Calculated properties

Si, Fe on a lattice site, defect charge -1, spin moment 1 μB, 1×10²⁰ defects per cm³, phonon-electron scattering not included by PBEsol (partly with r2SCAN force constants) + T-matrix and Boltzmann transport (remark: the same calculation in r2SCAN missed its lab check on dopants that give free carriers; leaves out scattering by the defect's spin or reorientation; rough, as its electronic state depends on the k-points) -> LTC at 300 K with the defect modelled solely by its mass difference ΔM 103 W m-1 K-1, lattice thermal conductivity at 300 K with defect scattering from force-constant changes only 46.3 W m-1 K-1
ZnInGaO4 in R3m, Fe on Ga's site, ordered model, charge +1, 4 unpaired electrons, no free-carrier scattering, 1e20 defects/cm³, averaged over directions by HSE06 (partly with r2SCAN force constants) + T-matrix and Boltzmann transport (remark: the same calculation in r2SCAN missed its lab check on dopants that give free carriers; the defect's scattering is probably a little low; leaves out scattering by the defect's spin or reorientation; the change in the bonds probably reaches beyond the atoms calculated; the real, disordered material conducts heat much less well) -> lattice thermal conductivity at 300 K with a boundary scattering length of 20 nm 5.65 W m-1 K-1, lattice thermal conductivity at 300 K with a boundary scattering length of 100 nm 10.2 W m-1 K-1, lattice thermal conductivity at 300 K with a boundary scattering length of 1000 nm 17.4 W m-1 K-1
cubic diamond (C), O interstitial, zero net charge by HSE06 (partly with r2SCAN force constants) + T-matrix and Boltzmann transport (remark: the same calculation in r2SCAN missed its lab check; from a small supercell, whose images affect the defect strongly) -> lattice thermal conductivity κL (300 K, 1e17 defects/cm³) 2610 W m-1 K-1, lattice thermal conductivity κL (300 K, 1e18 defects/cm³) 2550 W m-1 K-1, lattice thermal conductivity at 300 K for a defect concentration of 1 × 10¹⁹ cm⁻³ 2110 W m-1 K-1, lattice thermal conductivity κL (300 K, 1e20 defects/cm³) 1100 W m-1 K-1, phonon heat conductivity for 1 × 10²¹ defects per cubic centimeter at 300 K 397 W m-1 K-1
InP, As substitutional on P, zero net charge by HSE06 (partly with r2SCAN force constants) + T-matrix and Boltzmann transport (remark: the same calculation in r2SCAN missed its lab check) -> lattice thermal conductivity κL (300 K, 1e17 defects/cm³) 71.7 W m-1 K-1, lattice thermal conductivity κL (300 K, 1e18 defects/cm³) 71.2 W m-1 K-1, lattice thermal conductivity at 300 K for a defect concentration of 1 × 10¹⁹ cm⁻³ 66.9 W m-1 K-1, lattice thermal conductivity κL (300 K, 1e20 defects/cm³) 48.3 W m-1 K-1, phonon heat conductivity for 1 × 10²¹ defects per cubic centimeter at 300 K 24.8 W m-1 K-1
β-Ga2O3, Cr substitutional on Ga, octahedral Ga site, neutral, 3 unpaired electrons, averaged over directions by PBEsol (partly with r2SCAN force constants) + T-matrix and Boltzmann transport (remark: the same calculation in r2SCAN missed its lab check; leaves out scattering by the defect's spin or reorientation) -> lattice thermal conductivity κL (300 K, 1e17 defects/cm³) 17.0 W m-1 K-1, lattice thermal conductivity κL (300 K, 1e18 defects/cm³) 17.0 W m-1 K-1, lattice thermal conductivity at 300 K for a defect concentration of 1 × 10¹⁹ cm⁻³ 16.9 W m-1 K-1, lattice thermal conductivity κL (300 K, 1e20 defects/cm³) 16.5 W m-1 K-1, phonon heat conductivity for 1 × 10²¹ defects per cubic centimeter at 300 K 14.1 W m-1 K-1
GaP, O interstitial, neutral defects at 1e20 cm⁻³ by HSE06 (partly with r2SCAN force constants) + T-matrix and Boltzmann transport (remark: the same calculation in r2SCAN missed its lab check; rough, as an atom is too loosely held to be harmonic) -> κL (300 K, massless defect, IFC perturbation only) 52.3 W m-1 K-1
4H-CSi, Ga substitutional on C, 4H, hex. C site, net charge -1, 1E+20 defects/cc, excl. free-carrier scattering, orientation avg. by PBEsol (partly with r2SCAN force constants) + T-matrix and Boltzmann transport (remark: the same calculation in r2SCAN missed its lab check on dopants that give free carriers; the defect's scattering is probably a little low) -> lattice thermal conductivity at 300 K with defect scattering from force-constant changes only 250 W m-1 K-1
alpha-Al2O3 in R-3c, Mn on Al's site, charge -1, 5 unpaired electrons, no free-carrier scattering, 1e20 defects/cm³, averaged over directions by r2SCAN + T-matrix and Boltzmann transport (remark: this method missed its lab check on dopants that give free carriers; the defect's scattering is probably a little low; leaves out scattering by the defect's spin or reorientation) -> lattice thermal conductivity at 300 K with a boundary scattering length of 20 nm 11.4 W m-1 K-1, lattice thermal conductivity at 300 K with a boundary scattering length of 100 nm 18.2 W m-1 K-1, lattice thermal conductivity at 300 K with a boundary scattering length of 1000 nm 26.8 W m-1 K-1
AlSb, H substitutional on Sb, q = -2, off-site relaxation to a geometry resembling H_i + neighboring vacancy, w/o free-carrier scattering by r2SCAN + T-matrix and Boltzmann transport (remark: this method missed its lab check on dopants that give free carriers; the defect's scattering is probably a little low; rough, as it's largely extrapolated to long waves; rough, as an atom is too loosely held to be harmonic) -> phonon heat conductivity for 1 × 10²¹ defects per cubic centimeter at 300 K 1.95 W m-1 K-1
bixbyite In2O3 in Ia-3, no. 206, Li substitutional on In, 1 × 10²⁰ cm⁻³ defects in the -2 charge state on C2 indium sites, excluding phonon scattering by free carriers by PBEsol (partly with r2SCAN force constants) + T-matrix and Boltzmann transport (remark: the same calculation in r2SCAN missed its lab check on dopants that give free carriers; the defect's scattering is probably a little low; the change in the bonds probably reaches beyond the atoms calculated; rough, as an atom is too loosely held to be harmonic) -> lattice thermal conductivity at 300 K with a boundary scattering length of 20 nm 3.19 W m-1 K-1, lattice thermal conductivity at 300 K with a boundary scattering length of 100 nm 5.12 W m-1 K-1, lattice thermal conductivity at 300 K with a boundary scattering length of 1000 nm 8.45 W m-1 K-1
zinc-blende BP, Sb substitutional on P, neutral defects at 1e20 cm⁻³ by HSE06 (partly with r2SCAN force constants) + T-matrix and Boltzmann transport (remark: the same calculation in r2SCAN missed its lab check) -> lattice thermal conductivity at 300 K with a boundary scattering length of 20 nm 28.2 W m-1 K-1, lattice thermal conductivity at 300 K with a boundary scattering length of 100 nm 62.8 W m-1 K-1, lattice thermal conductivity at 300 K with a boundary scattering length of 1000 nm 100 W m-1 K-1
AsGa, Mo substitutional on Ga, charge state -1, free-carrier scattering neglected, defect concentration 1 × 10²⁰ cm⁻³ by r2SCAN + T-matrix and Boltzmann transport (remark: this method missed its lab check on dopants that give free carriers; the defect's scattering is probably a little low; the change in the bonds probably reaches beyond the atoms calculated) -> lattice thermal conductivity at 300 K with defect scattering from force-constant changes only 36.2 W m-1 K-1
GaN, Mn substitutional on Ga, neutral defect with 4 unpaired electrons, concentration 1 × 10²⁰ cm⁻³ by HSE06 (partly with r2SCAN force constants) + T-matrix and Boltzmann transport (remark: the same calculation in r2SCAN missed its lab check; leaves out scattering by the defect's spin or reorientation; from a small supercell, whose images affect the defect strongly) -> phonon thermal conductivity normal to the c-axis at 300 K 101 W m-1 K-1, lattice contribution to the thermal conductivity in the c direction at 300 K 89.3 W m-1 K-1
wurtzite ZnO in P63mc, C on Zn's site, charge +2, C relaxed off the site, no free-carrier scattering, averaged over directions by HSE06 (partly with r2SCAN force constants) + T-matrix and Boltzmann transport (remark: the same calculation in r2SCAN missed its lab check on dopants that give free carriers; the defect's scattering is probably a little low; rough, as an atom is too loosely held to be harmonic) -> lattice thermal conductivity κL (300 K, 1e17 defects/cm³) 53.7 W m-1 K-1, lattice thermal conductivity κL (300 K, 1e18 defects/cm³) 50.4 W m-1 K-1, lattice thermal conductivity at 300 K for a defect concentration of 1 × 10¹⁹ cm⁻³ 36.7 W m-1 K-1, lattice thermal conductivity κL (300 K, 1e20 defects/cm³) 16.7 W m-1 K-1, phonon heat conductivity for 1 × 10²¹ defects per cubic centimeter at 300 K 5.05 W m-1 K-1
zinc-blende AlP, As substitutional on P, neutral defects at 1e20 cm⁻³ by PBEsol (partly with r2SCAN force constants) + T-matrix and Boltzmann transport (remark: the same calculation in r2SCAN missed its lab check) -> lattice thermal conductivity at 300 K with a boundary scattering length of 20 nm 10.2 W m-1 K-1, lattice thermal conductivity at 300 K with a boundary scattering length of 100 nm 20.8 W m-1 K-1, lattice thermal conductivity at 300 K with a boundary scattering length of 1000 nm 35.7 W m-1 K-1
zinc-blende Ge0.5Si0.5, Au substitutional on Ge, ordered host, defect in charge state -1, excluding free-carrier scattering by HSE06 (partly with r2SCAN force constants) + T-matrix and Boltzmann transport (remark: the same calculation in r2SCAN missed its lab check on dopants that give free carriers; rough, as it's largely extrapolated to long waves; rough, as its electronic state depends on the k-points; the real, disordered material conducts heat much less well; the force constants are rough) -> phonon heat conductivity for 1 × 10²¹ defects per cubic centimeter at 300 K 8.42 W m-1 K-1
cubic AsB, vacancy on B's site, defect charge -3, carrier-phonon scattering not included by HSE06 (partly with r2SCAN force constants) + T-matrix and Boltzmann transport (remark: the same calculation in r2SCAN missed its lab check on dopants that give free carriers; from a small supercell, whose images affect the defect strongly; a lower structure may have been missed; this charge state may not be the stable one) -> lattice thermal conductivity κL (300 K, 1e17 defects/cm³) 1560 W m-1 K-1, lattice thermal conductivity κL (300 K, 1e18 defects/cm³) 1180 W m-1 K-1, lattice thermal conductivity at 300 K for a defect concentration of 1 × 10¹⁹ cm⁻³ 424 W m-1 K-1, lattice thermal conductivity κL (300 K, 1e20 defects/cm³) 120 W m-1 K-1, phonon heat conductivity for 1 × 10²¹ defects per cubic centimeter at 300 K 43.4 W m-1 K-1
MgO, Zn interstitial, charge state +2, free-carrier scattering neglected, defect concentration 1 × 10²⁰ cm⁻³ by PBEsol (partly with r2SCAN force constants) + T-matrix and Boltzmann transport (remark: the same calculation in r2SCAN missed its lab check on dopants that give free carriers; the defect's scattering is probably a little low) -> lattice thermal conductivity at 300 K with a boundary scattering length of 20 nm 13.9 W m-1 K-1, lattice thermal conductivity at 300 K with a boundary scattering length of 100 nm 19.8 W m-1 K-1, lattice thermal conductivity at 300 K with a boundary scattering length of 1000 nm 24.6 W m-1 K-1
c-BN, Cu interstitial, charge state -1, free-carrier scattering neglected, defect concentration 1 × 10²⁰ cm⁻³ by PBEsol (partly with r2SCAN force constants) + T-matrix and Boltzmann transport (remark: the same calculation in r2SCAN missed its lab check on dopants that give free carriers; the defect's scattering is probably a little low; from a small supercell, whose images affect the defect strongly) -> κL (300 K, massless defect, IFC perturbation only) 326 W m-1 K-1
wurtzite AlN in P63mc, Br on N's site, charge +2, no free-carrier scattering, 1e20 defects/cm³, averaged over directions by r2SCAN + T-matrix and Boltzmann transport (remark: this method missed its lab check on dopants that give free carriers; the defect's scattering is probably a little low) -> lattice thermal conductivity at 300 K with a boundary scattering length of 20 nm 26.0 W m-1 K-1, lattice thermal conductivity at 300 K with a boundary scattering length of 100 nm 49.0 W m-1 K-1, lattice thermal conductivity at 300 K with a boundary scattering length of 1000 nm 75.9 W m-1 K-1
β-N4Si3, O substitutional on N, N 2c site on the threefold axis, +1 charge state, free-carrier scattering neglected, defect concentration 1 × 10²⁰ cm⁻³, directionally averaged by PBEsol (partly with r2SCAN force constants) + T-matrix and Boltzmann transport (remark: the same calculation in r2SCAN missed its lab check on dopants that give free carriers; the defect's scattering is probably a little low; this method makes the pure crystal's conductivity far too high) -> lattice thermal conductivity at 300 K with a boundary scattering length of 20 nm 22.0 W m-1 K-1, lattice thermal conductivity at 300 K with a boundary scattering length of 100 nm 53.8 W m-1 K-1, lattice thermal conductivity at 300 K with a boundary scattering length of 1000 nm 108 W m-1 K-1
Ge, vanadium on a lattice site, charge state -1, 2 unpaired electrons, free-carrier scattering neglected by r2SCAN + T-matrix and Boltzmann transport (remark: this method missed its lab check on dopants that give free carriers; leaves out scattering by the defect's spin or reorientation) -> lattice thermal conductivity κL (300 K, 1e17 defects/cm³) 60.3 W m-1 K-1, lattice thermal conductivity κL (300 K, 1e18 defects/cm³) 59.7 W m-1 K-1, lattice thermal conductivity at 300 K for a defect concentration of 1 × 10¹⁹ cm⁻³ 55.3 W m-1 K-1, lattice thermal conductivity κL (300 K, 1e20 defects/cm³) 38.9 W m-1 K-1, phonon heat conductivity for 1 × 10²¹ defects per cubic centimeter at 300 K 17.4 W m-1 K-1
AsIn, Zn substitutional on In, charge state -1, free-carrier scattering neglected, defect concentration 1 × 10²⁰ cm⁻³ by HSE06 (partly with r2SCAN force constants) + T-matrix and Boltzmann transport (remark: the same calculation in r2SCAN missed its lab check on dopants that give free carriers; the defect's scattering is probably a little low; the change in the bonds probably reaches beyond the atoms calculated) -> lattice thermal conductivity at 300 K with defect scattering from force-constant changes only 25.6 W m-1 K-1
monoclinic O2Zr, Al substitutional on Zr, -1 charge state, 1 × 10²⁰ defects per cm³, excluding scattering by free carriers, isotropic average by r2SCAN + T-matrix and Boltzmann transport (remark: this method missed its lab check on dopants that give free carriers; the defect's scattering is probably a little low; the host's anharmonic force constants fit less well than usual) -> lattice thermal conductivity at 300 K with a boundary scattering length of 20 nm 4.68 W m-1 K-1, lattice thermal conductivity at 300 K with a boundary scattering length of 100 nm 6.72 W m-1 K-1, lattice thermal conductivity at 300 K with a boundary scattering length of 1000 nm 8.74 W m-1 K-1